DFT results

MACE-MPA-0 (machine-learned potential) predicts that Hf2NbMn3 (R-3m) (remark: without LO-TO splitting) has an ω_max(Γ) of 302 cm^-1.